We ran PBEsol on a 2D form of Pt2Se3S and found that its electron affinity (EA) is 4.4 eV.
When a 2D form of ZrSSe (ε_biax = +1.6% in plane) is calculated with HSE06@PBE (remark: doubtful), the electron affinity (EA) is 4.6 eV.
When Sr2OCl2 (#65) (pressure: 1.5 GPa) is calculated with HSE06@PBE, the theoretical band gap is 5.1 eV.
When Hf3ReS8 (#25) is calculated with PBE (remark: doubtful: it includes the strain energy of another functional's geometry), the heat of formation is -1.1 eV/atom.
When InAl3O6 (#8) is calculated with PBE0@PBE, the theoretical lowest direct bandgap is 4.990 eV.
We ran TASK on Mg4S3Te (#8) and found that its electron band mass is 0.37 m_0.
When TaW2 (#69) (uniaxial strain ε = +1.5% along [010]) is calculated with PBE, the atomic volume is 17 Å³ per atom.
We ran r2SCAN on Sc2TaVO8 (#82) (+3% equibiaxial strain in (001), other strain components zero) (remark: doubtful) and found that its electron band mass is 3.77 m_0.
We ran WC on TaW2Mo3N6 (P3m1) and found that its density of states within about 0.4 eV of the Fermi energy is 0.687 states/eV per atom.
When SnMoTe4 (#156) is calculated with rSCAN, the density of states within about 0.2 eV of the Fermi energy is 0.555 states/eV per atom.
We ran HSE06@PBE on In5AlP6 (#8) (uniaxial strain ε = -1.5% along [001]) and found that its theoretical lowest direct bandgap is 1.625 eV.
When TaNbC2 (#164) is calculated with PBEsol, the atomic volume is 12 Å³ per atom.
When Pb4S3Se (R-3m) (-2% biaxial strain in the (0001) plane) is calculated with PBEsol, the (0001) out-of-plane strain is 2.185 %.
We ran vdW-DF-cx on calcite-type ScBO3 (sheared by +2.4% between the [0001] and [1-100] axes) and found that its theoretical band gap is 4.3 eV.
We ran PBEsol on RhBi2 (P21/c) (-1.5% biaxial strain in the (001) plane) and found that its theoretical band gap is 0.0 eV. Experiment gives unstrained RhBi2 (phase not stated) a band gap of 0 eV (a metal, no gap).
When rock-salt CsCl (#225) is calculated with PBE+D3(BJ) (remark: doubtful), the hole effective mass m_h* harmonically averaged over directions is 2.028 m_0.
When SnGeP2 (#122) is calculated with PBE, the density of states within about 0.2 eV of the Fermi energy is 0.268 states/eV per atom.
When PdNiSi2 (P21/m) (-0.75% biaxial strain in the (001) plane) is calculated with PBE, the theoretical band gap is 0.0 eV.
We ran PET-OMat-S (machine-learned potential) on MgCd3S3Se (#160) and found that its bulk elastic modulus is 51 GPa.
We ran PBEsol on Zn2SiGeP4 (Pc) and found that its electron band mass is 0.43 m_0.
When Al5PAs4 (R3m) is calculated with r2SCAN, the theoretical lowest direct bandgap is 2.558 eV.
We ran PET-OMat-S (machine-learned potential) on PtNiAl3 (#156) (-1% biaxial strain parallel to (11-20)) and found that its E_strain is 2.614 meV per atom and its half-trace of the in-plane stress tensor (compression negative) is -2.827 GPa.
We ran PBE on TaW5N6 (P-6m2) and found that its density of states within about 0.4 eV of the Fermi energy is 0.478 states/eV per atom.
When MgO (Fm-3m) (at 1.5 GPa) is calculated with PBE, the hole effective mass m_h* harmonically averaged over directions is 0.856 m_0.